amorphous SiO2 (densified), one H2O molecule by transition-state theory on PBE0-D3(BJ) on r2SCAN+rVV10 geometries (remark: not checked against measurements; the glass is a bond-switching model; may hold only below about 10^5 Pa; uncertain by an order of magnitude or more; a real film may be far more permeable; in some cells a lower path may be missing) → log10 P (P in mol m⁻¹ s⁻¹ Pa⁻¹, dilute gas, 25 °C, median of 5 cells) -30.6
Cl-doped (10-13)[1-210] symmetric tilt GB in hcp Ru, one solute per 0.67 nm² of boundary area by RPBE (remark: only its sign in r2SCAN was checked against measurements) → change in Griffith work of interfacial separation per solute atom (Rice-Wang, negative if embrittling), solute kept at the site where cleavage finds it -4.33 eV
amorphous InGaZnO4 (cooled at 3 K/ps), O atom (bonded to 1 In, 1 Ga and 2 Zn; to 1 In, 1 Ga and 1 Zn without the defect; 3.80 Å from the defect) at an O vacancy (charge 0; the missing O was bonded to 1 In and 2 Ga; nearest metals Ga at 1.7 Å, In at 1.9 Å, Ga at 2.4 Å, In at 3.3 Å and Ga at 3.4 Å) by LAK on r2SCAN geometries (remark: such values missed their lab check; a learned potential made the glass) → electric quadrupole coupling constant C_Q of the O-17 nucleus -2.07 MHz
diamond-cubic Ge (Fd-3m, cubic), substitutional Re impurity (Re(Ge)), total magnetic moment 1 μB for q = 0 and 0 μB for q = -1 by DD-r2SCAN + one-dimensional multiphonon theory with HSE06 coupling (remark: from an extrapolated curve; other routes probably dominate; such values missed their lab check badly, and real capture can be far faster) → direct multiphonon hole capture cross-section at 300 K, charge state -1 4.2e-19 cm²
LuPd2Sn (Fm-3m, cubic) by PBEsol + Boltzmann transport with electron-phonon scattering (remark: the same calculation in r2SCAN missed its lab check on Hall coefficients for a constant mean free path) → normal Hall coefficient at 295 K (low field, negative for n-type conduction) 7.01 ×10⁻¹⁰ m³/C, 295 K carrier Hall mobility (phonon scattering only) 16 cm²/Vs
the gas-phase protolysis SiH3N(CH3)2 + N2H4 → SiH2(N(CH3)2)(NHNH2) + H2 by transition-state theory with Eckart tunneling on PW6B95-D3(BJ)//ωB97X-D3(BJ) (remark: the same calculation in ωB97M-V missed its lab check on rates) → base-10 logarithm of the limiting high-pressure rate constant k∞ in cm³ molecule⁻¹ s⁻¹ at 100 °C -32.7, base-10 logarithm of the limiting high-pressure rate constant k∞ in cm³ molecule⁻¹ s⁻¹ at 200 °C -29.1, base-10 logarithm of the limiting high-pressure rate constant k∞ in cm³ molecule⁻¹ s⁻¹ at 300 °C -26.6, base-10 logarithm of the limiting high-pressure rate constant k∞ in cm³ molecule⁻¹ s⁻¹ at 400 °C -24.8
hydrogenated amorphous silicon nitride (SiN:H) with 20% H (modelled as Si44N62H26), one Xe atom by r2SCAN+rVV10 (remark: not checked against measurements; the glass is a bond-switching model; in some cells counted from a lower form of the glass) → median diffusion barrier over 5 cells (highest point on the lowest-barrier path through the glass, relative to the lowest-energy site) 4.58 eV, diffusion activation barrier ED with zero-point vibrational energy (deepest well to the highest point on the easiest path through the amorphous matrix, median for 5 cells) 4.59 eV
Si(111):H, one H on each top Si atom, after substituting F for 0.9 H per nm², 1.15 nm² supercell by r2SCAN+rVV10 → number of severed backbonds in the slab cell 0.0
Σ5 (210)[001] symmetric tilt grain boundary in CsCl-type RhAl by DFT (PBEsol) (remark: not checked against measurements) → ideal work of separation 3.28 J/m²
gas-phase dissociative electron attachment e⁻ + c-C3F6 → C3F5⁻ (SMILES F[C]1C(F)(F)C1(F)F) + F, parent molecule: hexafluorocyclopropane by PBE0-D3(BJ)//ωB97X-D3(BJ) (remark: not checked against measurements) → thermodynamic threshold energy at 0 K 2.21 eV
the gas-phase ion-pair formation e⁻ + RuCl3 → RuCl2⁺ + Cl⁻ + e⁻ by CCSD(T)//ωB97X-D3(BJ) (remark: not checked against measurements) → thermodynamic threshold energy at 0 K 8.59 eV
zinc-blende Al0.67Sc0.33N co-doped with 2.08% Ca on the cation sublattice and 2.08% O on the anion sublattice, cell and ions relaxed to zero stress, single Al31Sc16CaN47O SQS cell by HSE06 on r2SCAN+rVV10 geometries (remark: not checked against measurements) → ΔEv relative to wurtzite (anion alignment) 0.18 eV, CBO with respect to the wurtzite phase (anion-aligned, positive if higher than in wurtzite) -0.78 eV
unimolecular decomposition of isolated Mo(NH3)⁺ to NH3 and Mo⁺ by ωB97M-V//ωB97X-D3(BJ) (remark: not checked against measurements) → D(0 K) 1.86 eV
dissociative ionization of gaseous Pt(OAc) by electron impact yielding Pt⁺ + OAc + 2 e⁻ by ωB97M-V//ωB97X-D3(BJ) (remark: not checked against measurements; includes a large, rough spin-orbit shift) → thermodynamic threshold energy at 0 K 11.73 eV
Si3≡C• dangling bond near the SiO2/4H-SiC polar-face interfaces, model 2, 1.0 Å into the 4H-SiC from interface 2, the C face, (000-1), of 4H-SiC against SiO2, Fermi level at the VBM of 4H-SiC, against H2 molecules by hybrid DFT (HSE06) (remark: one site in one model; not checked against measurements) → defect formation energy from the H-passivated site, charge state +1 2.37 eV, defect formation energy from the H-passivated site, charge state 0 2.10 eV, defect formation energy from the H-passivated site, charge state -1 3.69 eV
gaseous Rh(dmae)2⁻, singlet, anion of: bis(2-dimethylaminoethoxo)rhodium by ωB97X-D3(BJ) → Hirshfeld charge on Rh 0.07 e, Hirshfeld charge on each 2-dimethylaminoethoxo ligand -0.53 e
reaction Mo(N(CH3)2)3(NH2)* → Mo(N(CH3)2)3* + NH2* on Mo/N-terminated β-Mo2N(001) by harmonic transition-state theory on optB88-vdW//rev-vdW-DF2 (remark: the same calculation in rev-vdW-DF2 missed its lab check on barriers) → log10(kf/s⁻¹) at 200 °C 9.0, log10(kf/s⁻¹) at 300 °C 9.9, log10(kf/s⁻¹) at 400 °C 10.5, log10 kb (s⁻¹ per site, unit coverages) at 300 °C 6.0
beta-SiC, Si-site Na (Na(Si)), neutral defect with 3 unpaired electrons by r2SCAN + T-matrix and Boltzmann transport (remark: this method missed its lab check; leaves out scattering by the defect's spin or reorientation; may not be converged in the phonon mesh; the change in the bonds probably reaches beyond the atoms calculated; rough, as it's largely extrapolated to long waves) → 300 K lattice thermal conductivity at a defect density of 1E21 cm-3 87.1 W/(m·K)
CuAl2 (I4/mcm, tetragonal), free-standing wire, 0.48 nm across and running along [001],, wire stoichiometry Al4Cu2, 6 atoms in the 1D unit cell by PBEsol on rescaled r2SCAN geometries (remark: this method missed its lab check on elements' work functions; counted from a Fermi level inside its gap) → Φ 4.17 eV
oxygen at the Σ7 (321)[-111] symmetric tilt grain boundary in fcc rhodium, one solute per 0.81 nm² of boundary area by DFT (PBEsol) (remark: only its sign in r2SCAN was checked against measurements) → change in Griffith work of interfacial separation per solute atom (Rice-Wang, negative if embrittling), solute kept at the site where cleavage finds it -2.37 eV
an O vacancy with added 2 H near the interface of amorphous HfO2 on amorphous InGa3Zn2O8, 1.0 Å into the amorphous HfO2 from interface 1 by HISS (remark: one site in one model; includes a wider rearrangement of the stack; a lower structure may be missing; the passivant doesn't stay bonded at the defect; not checked against measurements) → energy released on binding 2 free H atoms, for EF = E_VBM of amorphous InGa3Zn2O8 11.69 eV, total binding energy with respect to 2 isolated H atoms (positive = stable), Fermi level at the middle of the a-InGa3Zn2O8 band gap 7.88 eV
nitrided SiO2 film on the Si(001) substrate, mean line of the regular O atoms inside the amorphous SiO2 in a stack by HSE06 ΔSCF (remark: one small model of the interface) → Si-VBM-referenced O 1s binding energy Eb with single-line calibration to experiment 532.20 eV
amorphous Si3N4 with surface densities of 4.3 NH2 and 4.3 NH per nm², HfCl4 adsorbed on a full inhibitor layer of butanal (bound by butanal → C4H8O*; 0.9 per nm²), 1.16 nm² surface unit cell, gas-phase pressure of 10 Pa by transition-state theory on r2SCAN+rVV10 (remark: not checked against measurements; one patch of a glass that a learned potential made; the slab has a lower form; with estimated vibrations) → common logarithm of the fraction of sites occupied by the intact molecule at equilibrium at 250 °C, disregarding reactions 0.0
PtAl (P213, cubic), free-standing wire, 0.59 nm across and running along [111],, wire stoichiometry Al8Pt8, 16 atoms in the 1D unit cell by RPBE on rescaled r2SCAN geometries (remark: not checked against measurements; partly reconstructed from the ideal cut) → energy ΔE above the bulk crystalline phase (T = 0 K) 0.935 eV atom⁻¹, excess energy normalized by the nominal surface area at 0 K 1.49 J/m²
Al3Sc (Pm-3m, cubic), freestanding 1.3 nm thick membrane with (110) surface orientation, made, 9 atomic layers, symmetric Al termination by DFT (r2SCAN) → density of states at the Fermi level 0.403 states/(eV atom)
free-standing (001) slab of polar orthorhombic (Pca21) HfO2 with 6 cation layers, polar direction [001], HF taken up on top and bottom (2 each per 26 Å² cell), faces identified by the polarization of the freshly cut slab by r2SCAN on r2SCAN+rVV10 geometries (remark: not checked against measurements; the film left that phase as it relaxed, and what it became depends on the search; rough, as the bare film leaves this phase) → adsorption energy per HF relative to the bare film (negative if favorable) -2.205 eV
YRh3B2 (P6/mmm), r2SCAN structure by r2SCAN+SOC → resistivity–mean free path product for transport along a, constant-λ approximation 30.3 ×10⁻¹⁶ Ω m², (ρ₀λ)_c, constant mean free path 5.78 ×10⁻¹⁶ Ω m², ρλ (constant λ, from direction-averaged σ) 12.6 ×10⁻¹⁶ Ω m²
an intermediate of the gas-phase ligand exchange Mo(N(CH3)2)4 + BH3 → MoH(N(CH3)2)3 + BH2N(CH3)2, singlet, with both the old and the new bonds by ωB97X-V → length of the extra molybdenum-boron bond connecting the two reaction partners 2.54 Å, Mayer bond order of the extra molybdenum–boron bond connecting the two reactant fragments 0.14, sum of Hirshfeld charges on the atoms of the first reactant 0.31 e
(11-20)-oriented 180° domain wall in InN with the wurtzite structure, armchair inversion domain boundary, +4% biaxial strain perpendicular to the c axis by DFT (r2SCAN) (remark: not checked against measurements; one structure has almost no gap) → areal energy density of the domain wall 184.8 mJ/m², areal energy barrier for rigid domain-wall motion by one step 124.1 mJ/m²
free-standing (011) slab of polar orthorhombic (Pca21) ZrO2 with 8 cation layers, polar along c, 1 N_O (positive face) and 1 F_O (negative face) per 38 Å² surface cell by r2SCAN+rVV10 (remark: not checked against measurements; rough, as the bare film leaves this phase) → energy change from the bare film (per pair of charges put on the faces, taking up HF and NH3 and giving off H2O, negative if favorable) 1.824 eV
gas-phase ion-pair formation e⁻ + B(NMe2)2 → B(NMe2)⁺ + NMe2⁻ + e⁻ by CCSD(T)//ωB97X-D3(BJ) (remark: not checked against measurements) → thermodynamic threshold energy at 0 K 11.13 eV
encounter complex of MoCl5 and SiF2 preceding the gas-phase insertion that yields Mo(SiClF2)Cl4, doublet state by r2SCAN-D4//ωB97X-D3(BJ) (remark: not checked against measurements) → H − H(separated reactants) at 298 K -33.5 kJ/mol